clean (111) facet of bixbyite-structured In2O3, F atom (bonded to Mo; one of 4 alike) of intact adsorbed MoF6, adsorbed at an areal density of 0.56/nm² by r2SCAN ΔSCF on r2SCAN+rVV10 geometries (remark: not checked against measurements; partly dissociated, with a bond stretched by over 18%; at best metastable, as a reacted form is lower; a bond of the surface opens) -> F 1s core-level shift (CLS) from the line of F bound to Mo in gas-phase MoF6 -3.64 eV, F 1s BE shift, initial-state part (reference: F bonded to Mo in gas-phase MoF6) -2.29 eV, F 1s core-level shift minus its initial-state part, relative to F bonded to Mo in gas-phase MoF6 -1.35 eV
ZnO(0001) (wurtzite, hydroxylated, 5.6 bridging OH/nm²), F atom (bonded to Mo; accepting an H bond from O; one of 5 alike) of intact adsorbed MoF6, adsorbed at an areal density of 0.92/nm² by HSE06 ΔSCF on r2SCAN+rVV10 geometries (remark: not checked against measurements; the slab has an unscreened polarization field; partly dissociated, with a bond stretched by over 18%; a bond of the surface opens) -> F 1s core-level shift (CLS) from the line of F bound to Mo in gas-phase MoF6 -5.52 eV
4H-carborundum, complex formed by a Si-on-C antisite defect and F replacing C, 4H polytype, charge +3, on the C site with 4 Si at 1.89 Å, atom: F with 2 Si at 1.81 to 1.99 Å, part of the defect by r2SCAN ΔSCF (remark: such values missed their lab check, which had only other elements) -> F 1s BE shift referenced to the fluorine-on-carbon defect with charge +1 1.09 eV, initial-state component of the F 1s XPS chemical shift, referenced to fluorine substituting for carbon in the +1 charge state 1.41 eV, final-state contribution to the F 1s core-level shift relative to F on the C site in charge state +1 -0.32 eV
hydroxylated (-111) face of monoclinic-phase ZrO2 bearing 4.5 bridging OH groups per square nanometer, F atom (bonded to C, and to Zr of the surface) of intact adsorbed octafluorocyclobutane, adsorbed at an areal density of 0.75/nm² by PBEsol ΔSCF on r2SCAN+rVV10 geometries (remark: not checked against measurements) -> F 1s core-level shift (CLS) from the line of F bound to C in gas-phase C4F8 -0.88 eV
gaseous difluoromethane (CH2F2), F atom (bonded to C; one of 2 alike), isolated molecule by CCSD(T) with a fixed core hole on r2SCAN+rVV10 geometries -> F 1s core-level shift (CLS) from the line of F bound to H in gas-phase HF -0.54 eV
(111) surface of iridium with 25% of its fcc hollows occupied by oxygen in a 2×2 superstructure, F atom (bonded to Ta; F-Ta 1.88 Å) of intact adsorbed TaF5, adsorbed at an areal density of 0.98/nm² by PBEsol ΔSCF on r2SCAN+rVV10 geometries (remark: not checked against measurements; a bond of the surface opens) -> ΔEB(F 1s) + Φ(adsorbate-free surface), relative to the average over 5 F bonded to Ta in gaseous TaF5 -3.77 eV
1 ML H(fcc)/Ru(0001), F atom (bonded to Ru of the surface; F-surface Ru 2.10 Å) of reacted ClF3 (split into ClF2 (on Ru) and F (on Ru)), adsorbed at an areal density of 0.99/nm² by PBEsol ΔSCF on r2SCAN+rVV10 geometries (remark: not checked against measurements; other products may be lower) -> ΔEB(F 1s) + Φ(adsorbate-free surface), relative to the average over 3 F bonded to Cl in gaseous ClF3 -5.43 eV
AlN(0001) with H2O adsorbed on a quarter of the first-layer Al atoms and OH on all the others, F atom (no bond to the surface; accepting 3 H bonds from O) of reacted HF (split into F (with no bond to the surface) and H (on O)), adsorbed at an areal density of 1.00/nm² by r2SCAN ΔSCF on r2SCAN+rVV10 geometries (remark: not checked against measurements; the slab has an unscreened polarization field; the surface is metastable, as it has a lower form; other products may be lower) -> F 1s core-level shift (CLS) from the line of F bound to H in gas-phase HF -5.08 eV, F 1s BE shift, initial-state part (reference: F bonded to H in gas-phase HF) -1.94 eV, F 1s core-level shift minus its initial-state part, relative to F bonded to H in gas-phase HF -3.14 eV